First-principles data

According to DFT-PBEsol, Zn_4 on clean RuO2(110) (most stable of the structures adsorbed flat) (remark: the slab's magnetism may be an artefact) has a shortest Zn-Zn distance within the cluster of 2.49 Å, a shortest distance to a surface O atom of 1.87 Å, a net Bader charge on the cluster of 2.43 e, a net Hirshfeld spin moment on the cluster of 0.0 μB and an adhesion energy against the free cluster frozen in this shape (positive if bound) of 6.42 eV.